Simulation summary

| formula | space group | system | theory | remark | result |
|---|---|---|---|---|---|
| α-cristobalite SiO2(101) with 4.9 single silanols per nm² | - | reaction O-BCl(OH)* + H2O → O-B(OH)2* + HCl (co-reactant's ligand exchange; following O-H* + BCl3 → O-BCl2* + HCl and then O-BCl2* + H2O → O-BCl(OH)* + HCl; the grafted B is bonded to one O of the surface), 1.63 nm² cell | r2SCAN+rVV10 | - | TS bond length of the new B-O bond 1.46 Å; TS bond length of the new H-O bond 1.24 Å; TS bond length of the new H-Cl bond 1.76 Å; interatomic O-H distance at the TS for the shorter of two bonds that break 1.07 Å; interatomic O-H distance at the TS for the longer of two bonds that break 1.18 Å; TS bond length of the scissile B-Cl bond 2.91 Å |
| P absorbed interstitially just beneath the TiSi(210) surface with Si/Ti termination | - | axes b < c < a, 1.0 P atoms/nm², most stable site 2.15 to 4.3 Å deep | rev-vdW-DF2 | metastable, as a structure with a displaced host atom lies over 1 eV lower | signed vertical distance of P above the clean slab's top atoms -4.04 Å; minimum P–Ti interatomic distance 2.29 Å; minimum P–Si interatomic distance 2.39 Å; Bader charge on P -1.47 e |
| Al0.25Ga0.75N grown pseudomorphically on GaN(0001) | - | N vacancy (charge +1; 4.1 Å into the Al0.25Ga0.75N from the interface at the N face (000-1) of GaN; nearest its centre are Ga at 2.0 Å, Ga at 2.0 Å and Ga at 2.0 Å) in a stack | PBEsol on HSE06 geometries | atoms' shifts narrowly missed their lab check; one small model of the interface; the alloy is an ordered stand-in | defect-induced ΔEB(N 1s) (initial state, averaged over 2 atoms 3.3 Å from the defect center) 0.45 eV |
| non-crystalline In–Ga–Zn oxide with [In]:[Ga]:[Zn] = 3:1:1 | - | In atom (bonded to 5 O; to 4 O without the defect; 2.99 Å from the defect) at interstitial H (charge -1; as a hydroxyl; nearest metals Ga at 2.4 Å, Ga at 2.4 Å, In at 3.0 Å, In at 3.0 Å and Zn at 3.3 Å) | LAK on r2SCAN geometries | such values missed their lab check, which had only other elements; a learned potential made the glass; metals trap two of the electrons, and in HSE06 such forms are almost never as stable as charge +1; includes a lasting rearrangement of the glass | ¹¹⁵In C_Q -252 MHz |
| cubic diamond (C) | - | O_C–Be_C complex, charge -1, spin 1/2, about Cs symmetry, nucleus: C with 4 C at 1.48 to 1.55 Å, 1.48 Å from the atom with the most spin, mean of 2 alike | r2SCAN on HSE06 geometries | in a test radical the isotropic part was over 25% off the all-electron value | ¹³C Fermi contact term a -29.2 MHz; ¹³C anisotropic hyperfine parameter b (A∥ = a + 2b) 1.01 MHz |
| Pca2_1 HfO2 (101) slab in vacuum (8 cation layers) | - | polar axis c, with 4 H2O taken up on each face per 36 Å² cell | one-shot HSE06 on r2SCAN+rVV10 orbitals and geometries | this method missed its lab check; it may have no barrier to the lower form; some molecules are loosely bound and turn easily; sensitive to the arrangement of H; only metastable; the k-mesh can miss a band edge | IP (bulk VBM, P⁻ surface) 7.60 eV |
| NbN | Fm-3m | in compression along [111], other stresses relaxed | r2SCAN | in r2SCAN the structure is unstable, or nearly so, even before it's strained | tensile modulus at low strain 184 GPa |
| Mg-doped polar orthorhombic (Pca2_1) Hf0.5Zr0.5O2 with Mg on 3.12% of cation sites, compensating vacancies on 1.56% and uncompensated vacancies on 1.56% of the O sites | - | stress-free, one quasi-random Zr16Hf15MgO62 cell, uniform polarization reversal through the tetragonal structure | r2SCAN+rVV10 | not checked against measurements | energy barrier to polarisation reversal, ΔEb 52.3 meV per formula unit; relative energy of the reversed state (initial state = 0, dopants not redistributed) 14.3 meV per formula unit; Psp (half the switching charge along c) 50.0 μC cm⁻² |
| isolated Fe(ads) at step B (triangular microfacet) of Ti(0001) | - | - | transition-state theory on PBEsol | the same calculation in r2SCAN+rVV10 missed its lab check on barriers; the adatom is metastable, as it's lower once it enters or rearranges the surface; functionals disagree on its spin; the prefactor is assumed, and may be tenfold off | interlayer mass-transport rate per path, exchange mechanism, downward, at 25 °C 5.5e+08 s⁻¹; interlayer mass-transport rate per path, exchange mechanism, downward, at 100 °C 3.1e+09 s⁻¹; interlayer mass-transport rate per path, exchange mechanism, downward, at 250 °C 2.1e+10 s⁻¹; interlayer mass-transport rate per path, exchange mechanism, downward, at 400 °C 6.3e+10 s⁻¹ |
| amorphous GaZnO_x (Ga/Zn = 1/2) | - | Zn atom (bonded to 5 O at 1.95 to 2.12 Å), defect-free, quenched sample 6 | r2SCAN | such values missed their lab check; a learned potential made the glass | ⁶⁷Zn quadrupolar coupling constant C_Q -22.0 MHz; EFG asymmetry parameter η 0.60 |
| luzonite-type Ga3AlAs4 | - | point defect Nb_Al, an ordered alloy, in the growth that favours it most, with chemical potentials relative to the elements of -1.35 eV for Nb and -1.01 eV for Al | r2SCAN with HSE06 band edges | not checked against measurements | formation energy at the VBM for charge state +2 1.85 eV; formation energy at the VBM for charge state +1 1.93 eV; formation energy at the VBM for charge state 0 2.35 eV; formation energy at the VBM for charge state -1 4.25 eV; formation energy at the VBM for charge state -2 6.54 eV; E_form (EF at midgap) 2.35 eV |
| Si-site vacancy in the interface region of Al2O3 on a 4H-SiC(0001) substrate | - | 1.4 Å into the 4H-SiC from interface 2, the C face, (000-1), of 4H-SiC against Al2O3, at a site bonded to 4 C, Fermi level at the VBM of 4H-SiC, against Si | r2SCAN | one site in one model; the defect moves or rebonds away from this site; not checked against measurements | formation energy, charge state +1 1.58 eV; formation energy, charge state 0 3.82 eV |